DFT results

| formula | system | method | remark | result |
|---|---|---|---|---|
| amorphous InGaZnO$_{4}$ with a low mass density of 5.24 g cm⁻³ | O atom (bonded to 2 In and 1 Ga at 1.90 to 2.12 Å), non-defective cell, melt-quench realization 4 | HSE06 on r2SCAN geometries | such values missed their lab check; a learned potential made the glass | C_Q(¹⁷O) 3.71 MHz |
| amorphous SiO$_{2}$ with 4.1 OH/nm² | HfCl4 adsorbed on a full inhibitor layer of butyltrihydroxysilane (bound by Si(nBu)(OH)3 + H* → SiC4H11O2* + H2O; 2.8 per nm²), less one molecule per cell,, supercell area of 1.45 nm² | transition-state theory on ωB97M-V//r2SCAN+rVV10 | not checked against measurements; one patch of a glass that a learned potential made; the slab has a lower form; with estimated vibrations | Arrhenius activation energy of molecular desorption at 250 °C 1.81 eV; log10 of the molecular desorption rate constant in s⁻¹ at 150 °C -3.1; log10 of the molecular desorption rate constant in s⁻¹ at 250 °C 1.1; log10 of the molecular desorption rate constant in s⁻¹ at 350 °C 3.8 |